Simulation summary

When Hf5Si3 (Pnma) is calculated with r2SCAN, the volume is 18.7 Å^3/atom. When VPt$_{2}$N (R3m, No. 160) is calculated with r2SCAN, the volume is 12.1 Å^3/atom.